DFT results

Q: What does r2SCAN meta-GGA give for Ca2Ir3O9 (space group Im-3, cubic)?
A: The Ir 5d orbital occupancy per atom is 6.5, the iridium 5d band centre (filled states only, Fermi level at zero) is -4.08 eV, the O 2p orbital occupancy per atom is 4.9 and the oxygen 2p band centre (filled states only, Fermi level at zero) is -4.44 eV.

Task: estimate the r2SCAN+rVV10 result for Ba3In2Sb4 (space group C2/m, monoclinic).
Answer: interband ε2 at 0.5 eV 2.1, interband ε2 at 0.75 eV 2.4, interband ε2 at 1 eV 2.6, interband ε2 at 1.25 eV 4.9, interband ε2 at 1.5 eV 9.3 and interband ε2 at 2 eV 15

Task: estimate the r2SCAN meta-GGA result for the 121Sb Mössbauer spectrum of BaSbO3 (space group R-3, rhombohedral).
Answer: mean isomer shift δ with respect to InSb -2.14 mm/s

Q: What does r2SCAN+rVV10 give for Ba3Ag2 (space group I4/mmm, tetragonal)?
A: The closest Ba–Ag contact distance is 3.46 Å.

Q: What does r2SCAN+U give for TlSr2YCu2O7 (space group P4/mmm, tetragonal)?
A: The mean atoms-in-molecules (AIM) charge on Tl is 1.37 e, the mean atoms-in-molecules (AIM) charge on Sr is 1.61 e, the mean atoms-in-molecules (AIM) charge on Y is 2.23 e, the mean atoms-in-molecules (AIM) charge on Cu is 1.11 e and the mean atoms-in-molecules (AIM) charge on O is -1.29 e.

Task: estimate the HSE06 hybrid DFT result for SrRhPF (space group P4/nmm, tetragonal).
Answer: theoretical energy band gap 0.0 eV

Task: estimate the r2SCAN meta-GGA result for HfMoSi (space group Pnma, orthorhombic).
Answer: DOS(EF) (with SOC) 0.38 per eV per atom

Task: estimate the r2SCAN meta-GGA result for Sc8Fe2Ga (space group C2/m).
Answer: mean atoms-in-molecules (AIM) charge on Sc 1.13 e, mean atoms-in-molecules (AIM) charge on Fe -3.23 e and mean atoms-in-molecules (AIM) charge on Ga -2.60 e

Q: What does r2SCAN meta-GGA give for Cu6AgAu5 (space group Cmmm, orthorhombic)?
A: The bare Drude plasma energy is 8.05 eV, the minimum unscreened ħω_p over polarizations is 7.98 eV, the −ε′/ε″ (633 nm) is 1.5, the opaque-surface solar absorptance α_sol is 20 %, the visible light transmittance of a 10 nm film is 43 % and the spectral width of the hyperbolic regime is 0.00 eV.

Q: What does r2SCAN meta-GGA give for CuSeF (space group Pmn21, orthorhombic)?
A: The plasma energy ħω_p is 3.85 eV, the rms band velocity at the Fermi level is 5.25 ×10⁵ m/s, the ρλ is 18.6 ×10⁻¹⁶ Ω m², the ωp,min is 1.38 eV, the maximum plasma frequency is 4.72 eV and the resistivity × MFP along the best axis is 13.0 ×10⁻¹⁶ Ω m².

Task: estimate the r2SCAN+rVV10 result for Ba2AlNpTe5 (space group Cmc21).
Answer: mean atoms-in-molecules (AIM) charge on Ba 1.41 e, mean atoms-in-molecules (AIM) charge on Al 1.92 e, mean atoms-in-molecules (AIM) charge on Np 1.65 e and mean atoms-in-molecules (AIM) charge on Te -1.28 e

Task: estimate the r2SCAN meta-GGA result for Ca3Al4Si2 (space group P-62m).
Answer: bulk modulus K 63 GPa

Task: estimate the r2SCAN meta-GGA result for CaPd12B4 (space group Im-3, cubic).
Answer: average atomic basin volume of calcium from Bader analysis 11.2 Å³, average atomic basin volume of palladium from Bader analysis 17.0 Å³ and average atomic basin volume of boron from Bader analysis 6.5 Å³

Task: estimate the r2SCAN meta-GGA result for SbP4O12 (space group P21).
Answer: total magnetic moment per atom 0.0 Bohr magnetons per atom

Q: What does r2SCAN meta-GGA give for SrLaMg6 (space group Amm2, orthorhombic)?
A: The mean atoms-in-molecules (AIM) charge on Sr is 1.18 e, the mean atoms-in-molecules (AIM) charge on La is 0.78 e and the mean atoms-in-molecules (AIM) charge on Mg is -0.33 e.

Q: What does r2SCAN+rVV10 give for Cs2YbMgAs2 (space group P-4m2, tetragonal)?
A: The mean atoms-in-molecules (AIM) charge on Cs is 0.66 e, the mean atoms-in-molecules (AIM) charge on Yb is 1.32 e, the mean atoms-in-molecules (AIM) charge on Mg is 1.52 e and the mean atoms-in-molecules (AIM) charge on As is -2.08 e.

Task: estimate the HSE06 hybrid DFT result for Ba2RuOsO6 (space group R-3m, rhombohedral).
Answer: theoretical energy band gap 1.0 eV

Q: What does r2SCAN meta-GGA give for HfVFe (space group Imma, orthorhombic)?
A: The mean atoms-in-molecules (AIM) charge on Hf is 1.18 e, the mean atoms-in-molecules (AIM) charge on V is 0.07 e and the mean atoms-in-molecules (AIM) charge on Fe is -1.25 e.

Q: What does r2SCAN meta-GGA give for VMnIr6 (space group P4/mmm)?
A: The V 3d orbital occupancy per atom is 3.8, the vanadium 3d band centre (filled states only, Fermi level at zero) is -2.46 eV, the Mn 3d orbital occupancy per atom is 5.6, the manganese 3d band centre (filled states only, Fermi level at zero) is -2.91 eV, the Ir 5d orbital occupancy per atom is 7.9 and the iridium 5d band centre (filled states only, Fermi level at zero) is -3.57 eV.

Q: What does r2SCAN meta-GGA give for Ba3CaBi2O9 (space group Immm, orthorhombic)?
A: The electron effective mass mn* (density of states) is 0.47 m_0, the effective DOS Nc (T = 300 K) is 8.1e+18 per cm³, the gap to the next-higher conduction band is 1.73 eV, the hole effective mass mh* is 2.7 m_0, the mdh* is 3.9 m_0 and the effective DOS Nv (T = 300 K) is 1.9e+20 per cm³.

Task: estimate the r2SCAN meta-GGA result for BaRuZn3 (space group Pm-3m, cubic).
Answer: average atomic basin volume of barium from Bader analysis 27.6 Å³, average atomic basin volume of ruthenium from Bader analysis 23.2 Å³ and average atomic basin volume of zinc from Bader analysis 21.5 Å³

Q: What does r2SCAN meta-GGA give for Mg6In5Bi (space group Immm, orthorhombic)?
A: The absorption cross section per unit volume of a small sphere in water from 400 to 700 nm is 7.8 μm²/μm³ and the absorption cross section per unit volume of a small sphere in water from 700 to 1350 nm is 2.4 μm²/μm³.

Q: What does r2SCAN+rVV10 give for Cs2CaCdBi2 (space group P-4m2, tetragonal)?
A: The second-order elastic constant C11 is 39.1 GPa, the second-order elastic constant C12 is 9.0 GPa, the second-order elastic constant C13 is 12.5 GPa, the second-order elastic constant C33 is 29.3 GPa, the second-order elastic constant C44 is 4.6 GPa and the second-order elastic constant C66 is 18.6 GPa.

Task: estimate the r2SCAN meta-GGA result for LaPd4Zn2Al (space group R-3m, rhombohedral).
Answer: average atomic basin volume of lanthanum from Bader analysis 22.6 Å³, average atomic basin volume of palladium from Bader analysis 20.8 Å³, average atomic basin volume of zinc from Bader analysis 13.3 Å³ and average atomic basin volume of aluminum from Bader analysis 6.3 Å³

Q: What does r2SCAN meta-GGA give for La3Pd7P4 (space group C2/m, monoclinic)?
A: The N_5d(EF) of La in states/(eV·La atom) is 0.21, the N_4f(EF) of La in states/(eV·La atom) is 0.039, the N_4d(EF) of Pd in states/(eV·Pd atom) is 0.26 and the N_3p(EF) of P in states/(eV·P atom) is 0.34.

Task: estimate the r2SCAN+U result for Na2Mn2PdO6 (space group C2/m).
Answer: electron effective mass at 10° from the a axis 1.8 m_0, electron effective mass me* along the b direction 3.1 m_0 and electron effective mass me* at 10° from the (001) normal 4.1 m_0

Task: estimate the r2SCAN+U+rVV10 result for HgFeCl2 (space group C2/m, monoclinic).
Answer: energy above the convex hull 60 meV atom⁻¹, ρ 5.54 g cm⁻³ and spin-orbit-corrected formation energy per atom -0.833 eV atom⁻¹

Task: estimate the r2SCAN+rVV10 result for Na8OI3Br3 (space group R-3m, rhombohedral).
Answer: in-plane electron effective mass m*ab 0.40 m_0 and electron effective mass along the c axis 0.39 m_0

Task: estimate the r2SCAN meta-GGA result for Ba3PdGa3 (space group Cmcm, orthorhombic).
Answer: Ba 5p orbital occupancy per atom 5.9, barium 5p band centre (filled states only, Fermi level at zero) -14.09 eV, Pd 4d orbital occupancy per atom 9.4, palladium 4d band centre (filled states only, Fermi level at zero) -2.99 eV, Ga 4s orbital occupancy per atom 1.4 and gallium 4s band centre (filled states only, Fermi level at zero) -6.04 eV

Task: estimate the r2SCAN meta-GGA result for Ag6Au5Ga (space group C2/m, monoclinic).
Answer: theoretical energy gap including spin-orbit interaction 0.00 eV

Q: What does r2SCAN+U+rVV10 give for Cs2TlCu2Cl6 (space group C2/m)?
A: The N_6s(EF) of Tl in states/(eV·Tl atom) is 0.87, the N_6p(EF) of Tl in states/(eV·Tl atom) is 0.007, the N_3d(EF) of Cu in states/(eV·Cu atom) is 0.24 and the N_3p(EF) of Cl in states/(eV·Cl atom) is 0.22.

Task: estimate the r2SCAN shifted to the HSE06 gap result for BaTcO4Cl (space group C2/m, monoclinic).
Answer: RI (long-wavelength limit) 1.83, high-frequency dielectric constant 3.37, 589 nm refractive index 1.90, zero-frequency electronic birefringence Δn(0) 0.073, birefringence at 589 nm 0.084 and νd 16